[r2SCAN+U] huntite-type LaFe3(BO3)4(10-11) slab, O termination above O and B, from the bulk band edges: ionization potential = 6.72 eV
[r2SCAN with HSE06 band edges] Dy2O3 in Ia-3, #206, Cr_i defect, optimal growth conditions for forming the defect (remark: further charges may be stable): formation energy with Fermi level at valence band top (charge 0) = 5.05 eV